Computed values

TPSSh run on Cd3Zn2S3Te2 [Cm], Hg substituting for Cd (site 3 of 3), 1 in 9 finished: computed widest gap in the density of states around EF = 0.601 eV, computed occupied-unoccupied gap = 0.601 eV
HSE06 hybrid DFT run on SnHgAg2SSe3 [Cm], mercury-site gallium (Ga_Hg), substituted fraction x = 1/4 finished: computed widest gap in the density of states around EF = 0.266 eV, computed occupied-unoccupied gap = 0.000 eV